formula	space group	case	functional	result
alpha-Sn	Fd-3m, #227	+1.6% biaxial strain in (110), no Poisson relaxation	r2SCAN+SOC	density of states within about 0.2 eV of the Fermi level 0.051 states/eV per atom
ScCu	Pm-3m, #221	in the unit cell of YCu	DFT (r2SCAN)	density of states within about 0.2 eV of the Fermi level 0.780 states/eV per atom; mean Fermi velocity 4.750 10⁵ m/s; Drude plasma energy (mean over directions) 5.013 eV; resistivity times mean free path, ρλ (mean over directions) 10.43 10⁻¹⁶ Ω m²